borophosphosilicate glass (Si28B6P4O75, B:P:Si = 3:2:14), reaction B-O + NH3 → B-NH2 + H-O of one molecule with one B-O bond, in the pre-reaction complex at a representative 1.37 Å B–O bond, attacked B coordinated by 3 O, leaving O by 1 B and 1 Si at 138° to the bond by r²SCAN+rVV10 (remark: the glass is a bond-switching model) -> partial charge of the attacked boron from Bader analysis 2.43 e, AIM charge on the departing oxygen atom -1.63 e, Bader charge on the N atom of the molecule -1.38 e, net Bader charge on the transferring H 0.49 e
amorphous sp²-bonded BN, reaction B-N + H2 → B-H + H-N of one molecule with one B-N bond, at one 1.51 Å bond picked for a low transition state and for a low product, with the attacked B bonded to 3 N, and the leaving N to 3 B at angles of 105° and 135° to the bond, at the transition state by r²SCAN+rVV10 (remark: the glass is a bond-switching model; the highest of 3 saddles) -> partial charge of the attacked boron from Bader analysis 2.18 e, AIM charge on the departing nitrogen atom -2.12 e, partial charge (Bader) on the attacking H of the molecule -0.12 e, net Bader charge on the transferring H 0.12 e
a-SiBCN containing 8 at.% H (Si28B24N54C8H10 cell), reaction B-N + NH3 → B-NH2 + H-N of one molecule with one B-N bond, at one 1.44 Å bond picked as typical, with the attacked B bonded to 2 N and 1 C, and the leaving N to 2 B and 1 Si at angles of 98° and 129° to the bond, with the molecule beside it, before it reacts by r²SCAN+rVV10 (remark: the glass is a bond-switching model) -> partial charge of the attacked boron from Bader analysis 2.16 e, AIM charge on the departing nitrogen atom -2.26 e, Bader charge on the N atom of the molecule -1.45 e, net Bader charge on the transferring H 0.48 e